Simulation summary

## Zn on Si's site near the interface of pseudomorphic Si0.75Ge0.25 on Si(001), 2.0 Å into the Si0.75Ge0.25 from interface 1, at a site bonded to 4 Si
DFT (r2SCAN) results
remark: one site in one model; shallow levels aren't counted
lowest-energy charge state with the Fermi level at the Si0.75Ge0.25 valence band edge: -1 e
stable charge state for the Fermi level at the Si0.75Ge0.25 conduction band minimum: -2 e

## Si vacancy near the interface of HfO2/SiO2 on Si0.75Ge0.25(001) pseudomorphically strained to Si, 4.5 Å deep in Si0.75Ge0.25, measured from interface 4 (lower (001) face of Si0.75Ge0.25 against SiO2), 1 Ge + 3 Si neighbours
HISS results
remark: one site in one model; shallow levels aren't counted; includes a wider rearrangement of the stack
lowest-energy charge state with the Fermi level at the Si0.75Ge0.25 valence band edge: 1 e
stable charge state for the Fermi level at the Si0.75Ge0.25 conduction band minimum: -2 e

## interstitial H near the interface of SiO2 on Si0.75Ge0.25(001) strained to Si, on the a-SiO2 side, 1.0 Å from interface 2, bonds: 1 O at charge +1, 1 Si at charge -1
TASK results
remark: one site in one model; shallow levels aren't counted; its rebonding leaves an atom further out short of a bond
lowest-energy charge state with the Fermi level at the Si0.75Ge0.25 valence band edge: 1 e
stable charge state for the Fermi level at the Si0.75Ge0.25 conduction band minimum: -1 e